Calculated properties

ordered Al₀.₇₅Ga₀.₂₅Te₀.₅Se₀.₂₅S₀.₂₅ (space group Cm, monoclinic) / rVV10 / me*: 0.24 m_e
Ti₂GaN (space group R3m, rhombohedral) / optB88-vdW / density of electronic states g(E) within roughly 0.2 eV on either side of the Fermi level: 0.488 states/eV per atom / Fermi-surface average of vF: 3.130 10⁵ m/s
CoNi₂Cu₃Zn₃Al₃ (space group Cmm2, orthorhombic) / r²SCAN / computed band-gap energy: 0.00 eV
ordered In₀.₇₅Al₀.₂₅Bi (space group Pm, monoclinic) / PET-MAD-S 1.6 (machine-learned potential) / lowest q = 0 optical phonon frequency ν_opt (minus sign if imaginary): 24.90 1/cm